La2GeSi2 (Cmcm) was studied in r²SCAN, where its states at the Fermi level per eV per atom of its element (La 5d) equals 0.62, its states at the Fermi level per eV per atom of its element (La 4f) equals 0.11, its states at the Fermi level per eV per atom of its element (Ge 4s) equals 0.052, its states at the Fermi level per eV per atom of its element (Ge 4p) equals 0.31 and its states at the Fermi level per eV per atom of its element (Si 3p) equals 0.18.